Calculated properties

LaGaSe2 (110) surface (space group Pmc2_1), film 10.2 angstroms in thickness by r2SCAN -> electron affinity 3.43 eV
B4CO4, thin (110)-oriented layer, slab thickness of about 12 Å, indexed in the ordered cell, O atoms nearest the surface replaced with Se by HISS -> electron affinity 3.29 eV
O3-nickel(IV) oxide, two-dimensional structure, 2-layer-thick film by HSE12 -> electron affinity 6.74 eV
Ca4InSb (101) surface (space group P4/mmm), film 12.9 angstroms in thickness by r2SCAN -> electron affinity 2.27 eV
Sc2STe2 (space group Cm), two-dimensional structure, 2-layer-thick film by r²SCAN+D3(BJ) (remark: doubtful) -> electron affinity 4.96 eV
CsMgI3 (space group P63/mmc), (10-10) surface, 21.1 Å film by r²SCAN+D4 -> electron affinity 1.65 eV
uranyl metaborate, substitutional beryllium on the boron site (BeB) in a sheet, 1 out of 6 by HISS -> electron affinity 8.09 eV
ordered In0.75Ga0.25Te0.5Se0.5 (space group Pm), two-dimensional structure, 2-layer-thick film by r²SCAN+D4+SOC (remark: doubtful) -> electron affinity 4.42 eV
YSiO (11-20) surface (space group R-3m), film 3.8 angstroms in thickness by HISS -> electron affinity 2.97 eV
gallium(III) antimonide (001) surface (space group P4_2/mnm), film 8.7 angstroms in thickness by r2SCAN -> electron affinity 4.12 eV; vs experiment: GaSb (F-43m): electron affinity 4.06 eV (approximate value)
beta-RbCuC2 (110) surface, film 12.6 angstroms in thickness by PBEsol -> electron affinity 2.82 eV
BeZn2Te3, (100) film, about 8 Å thick ({110} on the underlying cubic axes), with Se for the outermost Te by PBEsol+D3 -> electron affinity 3.67 eV